DFT results

AlN(0001) with 3/4 ML of F (1 ML = one per top-layer Al atom), surface Al atom (bonded to 3 N and F; 1.8 Å below the adsorbate-free surface's top heavy atom) beside intact adsorbed acetic acid, surface concentration Γ = 1.00 nm⁻² by r²SCAN+rVV10 (remark: the slab has an unscreened polarization field; a bond of the surface opens) => min. Al-N bond distance 1.86 Å, d_max(Al–N) 1.91 Å, aluminum–fluorine bond length 1.93 Å